Crystal & Symmetry & Case & Functional & Result & observed \\
\hline
titanium chromium carbide TiCrC2 & P63/mmc & (10-10) surface & the study of adsorption in HSE06 (starting from r2SCAN's structures) & Ead of O using HSE06 -0.617 eV & - \\
Sb2Se2S & R-3m & - & r2SCAN+D4 & crystallographic density Dx 5.46 g/cm³; ΔE vs. competing phases 25 meV/atom & - \\
yttrium silver selenide YAgSe2 & P212121 & - & r2SCAN+rVV10 & crystallographic density Dx 6.02 g/cm³; ΔE vs. competing phases 13 meV/atom; cohesive energy (E_coh) 4.65 eV per atom & density 5.79 g/cm³ (orthorhombic, AgErSe2 type, X-ray density) \\
CdIn2SiAs4 & I-42m & - & r2SCAN+rVV10 & crystallographic density Dx 5.38 g/cm³; ΔE vs. competing phases 4 meV/atom; cohesive energy (E_coh) 3.23 eV per atom & - \\
intermetallic Zr3TiMn8 & P3m1 & - & r2SCAN & shear modulus of elasticity 81 GPa; Young's modulus of elasticity 184 GPa & - \\
C40 CrSi2 & - & - & r2SCAN+rVV10 & formation energy from the elements -0.28 eV per atom & formation enthalpy -100.5 kJ/mol (hexagonal, 298 K) \\
PdGeSb & Pbca & - & r2SCAN+rVV10 & B0 109 GPa & - \\
As4Se3 & R-3m & - & r2SCAN+rVV10 & crystallographic density Dx 5.55 g/cm³; ΔE vs. competing phases 34 meV/atom; cohesive energy (E_coh) 2.97 eV per atom; D(EF) 0.02 per eV per atom & - \\